Computed values

PBE predicts that the anti-K2NiF4-type Ca<sub>4</sub>P<sub>2</sub>O (1 0 0) surface (6.8 Å film) has a vacuum work function of 3.14 eV.
PBE predicts that the (100) surface of Hf2Zr4C3N3 [C2/m] (4.9 Å film) has a vacuum work function of 3.29 eV.
r2SCAN gives a sheet of SnTe2 (remark: doubtful) a vacuum work function of 5.36 eV.
PBEsol gives the cubic LiIn (1 1 0) surface [Pm-3m] (4.7 Å film) a vacuum work function of 3.54 eV.
r2SCAN predicts that the orthorhombic FeNiB<sub>2</sub> (0 1 0) surface [Pmc2<sub>1</sub>] (7.8 Å film) (remark: doubtful) has a vacuum work function of 4.96 eV.
r2SCAN predicts that the (311) surface of PdAl2 [Fm-3m] (5.3 Å film) has a vacuum work function of 4.48 eV.
PBEsol gives the monoclinic W<sub>2</sub>Cr<sub>5</sub> (1 1 0) surface [C2/m] (8.0 Å film) (remark: doubtful) a vacuum work function of 4.49 eV.
PBEsol gives the trigonal Te (0001) surface [P3<sub>1</sub>21] (8.0 Å film) a vacuum work function of 4.95 eV. In experiments on Te (A8, P3121), the work function is 4.76 eV (photoelectric).